First-principles data

Task: estimate the HSE06 result for vanadium on the Hf site in monoclinic hafnium oxide (charge 0, spin 1/2, about C1 symmetry, nucleus: V with 7 O at 1.84 to 2.34 Å, part of the defect and with the most spin).
Answer: spin density integrated over the atom's Voronoi cell 1.022 electrons, site-projected net spin of s character (PAW sphere) 0.007 electrons, local p-channel spin population (PAW-sphere projection) 0.008 electrons and d-projected spin magnetization within the atom's PAW sphere 0.998 electrons

Q: What does HSE06 give for Tc on the Sn site in rutile tin dioxide (charge 0, spin 3/2, about D2h symmetry, nucleus: O with 3 Sn at 2.06 to 2.07 Å, 3.81 Å from the atom with the most spin, mean of 4 alike)?
A: The local p-channel spin population (PAW-sphere projection) is 0.004 electrons.

Task: estimate the harmonic transition-state theory on optB88-vdW//rev-vdW-DF2 result for CHCHCHCHCCH(a) → CHCCHCHCHC(a) + H(a) on TiN(100)-N/Ti (remark: the same calculation in rev-vdW-DF2 missed its lab check on barriers).
Answer: log10(kf/s⁻¹) at 200 °C 1.0, log10(kf/s⁻¹) at 300 °C 3.1, log10(kf/s⁻¹) at 400 °C 4.5 and log10 of the site-normalized backward rate constant in s⁻¹ at unit coverages, 300 °C 10.1

Q: What does HSE06-D3(BJ)//r2SCAN+rVV10 give for the etch step (*O)SiF3 + H(g) → *O• + SiHF3(g) (H• breaking the last Si-O back bond, from the Si side; once the site has reacted with 1 HF) on α-quartz SiO2(0001) with 9.7 geminal silanols per nm² (1.44 nm² cell) (remark: this method missed its lab check on barriers; a lower path may exist; semilocal DFT tends to lower or remove radicals' barriers)?
A: The forward barrier from the adsorbed state is 1.85 eV, the ΔETS vs. isolated reactants is 1.84 eV, the backward activation energy Ea,b (adsorbed products as reference) is 0.16 eV and the overall activation barrier including desorption (largest uphill energy difference from any state to a later one) is 2.10 eV.

Task: estimate the HSE06 on r2SCAN geometries result for an In atom (bonded to 5 O; 3.97 Å from the defect) at interstitial H (charge -1; as H on metal; nearest metals In at 1.9 Å, In at 2.2 Å, Ga at 2.9 Å, Zn at 2.9 Å and In at 3.1 Å) in amorphous InGaZnO_x (In/Ga/Zn molar ratio 10/1/1) (remark: such values missed their lab check, which had only other elements; a learned potential made the glass; usually not the lowest form at this charge).
Answer: ¹¹⁵In nuclear quadrupole coupling constant (C_Q) -214 MHz

Q: What does r2SCAN-D4//ωB97X-D3(BJ) give for the gas-phase ligand exchange Ru(acac)3 + BH3 → RuH(acac)2 + BH2OC(CH3)(CHC(CH3)(O)) (acac: acetylacetonate) (remark: not checked against measurements)?
A: The transition-state enthalpy (298 K, doublet, step 1 of 2) relative to infinitely separated reactants is -26.4 kJ mol⁻¹.

Q: What does LAK on r2SCAN geometries give for an O atom (bonded to 3 In; to 3 In and 1 Zn without the defect; 2.47 Å from the defect) at an O vacancy with one H 2.5 Å away (charge -1; as H on metal; the missing O was bonded to 4 In; the metals nearest to the vacant site are In at 1.9 Å, In at 2.0 Å, In at 2.5 Å, In at 2.7 Å and Ga at 3.6 Å) in low-density amorphous InGaZnO4 (5.53 g/cm³) (remark: such values missed their lab check; a learned potential made the glass; metals trap two of the electrons, and in HSE06 such forms are almost never as stable as charge +1; includes a lasting rearrangement of the glass)?
A: The electric quadrupole coupling constant C_Q of the O-17 nucleus is -4.08 MHz.

Q: What does r2SCAN on HSE06 geometries give for Sc on the Zr site in monoclinic zirconia [P2_1/c] (charge +1, spin 1, about C1 symmetry, nucleus: O with 3 Zr at 2.05 to 2.22 Å, 4.08 Å from the atom with the most spin) (remark: a lower, rearranged state exists)?
A: The CQ(¹⁷O) is -2.19 MHz and the spin density integrated over the atom's Voronoi cell is 0.117 electrons.

Q: What does r²SCAN give for an excess Co atom in non-crystalline Ge2As3Se5 (charge 0, mean over cells) (remark: a learned potential made the glass; the guest binds to a flaw of the glass in some cells)?
A: The Bader charge on the cobalt (Co) atom before migration is 0.41 e, the initial-state total magnetic moment for migration is 1 μ_B, the nearest-neighbor distance of Co in the initial state of migration is 2.30 angstrom and the deformation energy of the glass, initial site of the hop is 1.49 eV.

Q: What does PBEsol at r2SCAN's lattice give for N on the O site in rhombohedral perovskite lanthanum aluminate (charge +3, C1 symmetry, local vibrational mode: the 2nd highest of 3 found about its light atoms) (remark: its lab check passed, but had no case like this)?
A: The harm. freq. is 874 1/cm.

Task: estimate the BEEF-vdW on rev-vdW-DF2 geometries result for an ordered monolayer of the carboxylic acid C19H38O2 (R-COOH → RCOO* + ½ H2, R = octadecyl) on bare CoSi2(111), ending in a Si-Co-Si trilayer (4.1 molecules per nm², 2 per cell) (remark: not checked against measurements).
Answer: energy change per molecule on reaction of the gas with the uncoated surface (negative if energy is released) -2.11 eV and surface work function prior to functionalisation 5.37 eV

Q: What does rev-vdW-DF2 give for the reaction Mo(CH2CHCH2)Cp(CO)2* → Mo(CH2CHCH2)Cp(CO)* + CO* on Mo(321) precovered with 10.8 O per nm² (1.67 nm² cell) (remark: this method missed its lab check on clean surfaces' barriers; the barrier may be far too high, as the path may not begin at the reactant's lowest pose; the saddle has no imaginary mode on a rigid slab; the clean surface was searched harder than the layer; it binds differently on the clean surface)?
A: The change in apparent activation energy relative to the clean surface, both measured from the gas phase is 5.70 eV.